Calculations on orthorhombic SnCd₂STe₂ [Imm2] with r²SCAN yield a computed band gap of 0.00 eV.
With PET-OMat-S (machine-learned potential), we obtain for tetragonal LaMn₂Sn₂ [I4/mmm] a formation energy of -0.24 eV per atom.
Calculations on Ga7P3AsSb3 [Imm2] with PET-OMAD-S (machine-learned potential) yield a lowest optical phonon at the zone centre (negative if imaginary) of -60.04 cm⁻¹.
With PBEsol, we obtain for HfZr2CrC4 [P1] (P1 order) a volume of 11.7 Å³ per atom.
With PET-OMat-S (machine-learned potential), we obtain for tetragonal HgPb₄Se₄Te [I4mm] a volume of 30.3 Å³ per atom.
Calculations on hexagonal Y₈Pd [P6̄2m] (-2.4% isotropic strain within the (0001) plane) with LDA yield a computed band gap of 0.00 eV.
With r²SCAN, we obtain for In4Al3P4As3 [R3m] (at 1 GPa) a hole mass (harmonic mean over directions) of 0.284 m_e.
With r²SCAN, we obtain for SrWF6 [P312] a volume of 16.9 Å³ per atom.
Calculations on rhombohedral La₂Fe₁₇ [R3̄m] with HSE06 yield a net magnetic moment of 2.36 μB per atom.
With HSE06, we obtain for tetragonal Cu₂ZnTiSe₄ [I4̄2m] a computed band gap of 1.41 eV.
With r²SCAN, we obtain for orthorhombic InGa₄P₃Sb₂ [Imm2] (remark: doubtful) a hole mass (harmonic mean over directions) of 0.122 m_e.
Calculations on orthorhombic Fr₃RbBrCl₃ [Amm2] (keeping the Fr₃KBrCl₃ lattice) with DD-r2SCANH yield a computed smallest direct gap of 7.226 eV and a median energy of the optical transitions of 13.67 eV.